Simulation summary

Within r2SCAN, Sr$_3$HfMn$_2$O$_9$ in P4mm (biaxially strained by -2.25% in the (001) plane) is found to have a volume of 12 Å³ per atom.
ThRu$_2$ in Fd$\bar{3}$m (biaxially strained by +2% in the (001) plane) was studied in r2SCAN, where its frequency of the lowest Γ-point optical mode (negative values denote imaginary frequencies) equals 32.71 1/cm.
Within PBE+D3(BJ), BaCa3O4 in C2/m is found to have a calculated E$_g$ (direct) of 3.078 eV.
Within PBE, ScTlTe2 in I4/mcm is found to have a heat of formation of -0.8 eV atom⁻¹.
Within PBE, W$_2$Mo$_2$SeTe$_7$ in P3m1 is found to have a calculated electronic band gap of 0.5 eV.
HfTiGe$_2$Si$_2$ in F222 (biaxially strained by +1.2% in the (001) plane) was studied in PET-OMAD-S (machine-learned potential), where its elastic strain energy equals 3.388 meV/atom and its mean in-plane stress σ$_∥$ (positive = tensile) equals 2.842 GPa.
Within HSE06@PBE, a sheet of GeI2 is found to have an ionisation energy of 6.1 eV.
A nanosheet of Bi$_3$SbS$_6$ was studied in rSCAN (remark: doubtful: it includes the strain energy of another functional's geometry), where its heat of formation equals -0.4 eV atom⁻¹.